Computed values

In3RbS5 [No. 10] was studied in r2SCAN+rVV10, where its bulk modulus B equals 43 GPa.

Ba2LaAg5S6 [C2/m] was studied in HSE06, with r2SCAN's spin-orbit correction, where its calculated photodiode band gap equals 2.24 eV.

Within r2SCAN meta-GGA, IrLaGe2 [No. 63] is found to have a theoretical density of 9.44 g/cm^3, a formation energy with respect to competing phases of -26 meV/atom and a N(EF) of 0.46 per eV per atom.

Within r2SCAN meta-GGA, the (11-3) surface of Ca2ScNbO6 [P21/c] is found to have a surface energy per unit area of 1.34 J/m².

Within DFT-LDA, HgPbSe [No. 67] is found to have a magnetic moment of 0.00 μ_B/atom.

Ba2GeTe4 [P21/m] was studied in HSE06 hybrid DFT, where its E_f equals -1.21 eV atom⁻¹.

TlKCl4 [No. 88] was studied in HSE06 hybrid DFT, where its calculated smallest valence-to-conduction band separation at the same k-point equals 3.65 eV.

Within r2SCAN+rVV10, hexagonal yttrium indium oxide(11-20) [No. 185] is found to have a surface energy per unit area of 1.20 J/m².